1. Sr2YBiO6 (space group C2/m): r2SCAN meta-GGA E_above_hull 13 meV atom⁻¹, cohesive energy of the solid 5.36 eV/atom, D_calc 6.34 g cm⁻³, DFT+SOC formation energy -2.610 eV/atom
2. tetragonal GaCoMo (space group I4mm, No. 107): r2SCAN meta-GGA 400–700 nm absorption cross section per volume of a sphere in water in the small-particle limit 9.0 μm²/μm³, 700–1350 nm absorption cross section per volume of a sphere in water in the small-particle limit 3.2 μm²/μm³
3. tetragonal Ga3Sm5 (space group P4/ncc, No. 130): r2SCAN meta-GGA samarium 5d density of states at the Fermi energy per eV per samarium atom 0.83, gallium 4s density of states at the Fermi energy per eV per gallium atom 0.020, gallium 4p density of states at the Fermi energy per eV per gallium atom 0.34
4. trigonal TlNa3Cl6 (space group P-31c, No. 163): r2SCAN+rVV10 cell volume per atom 25 Å³/atom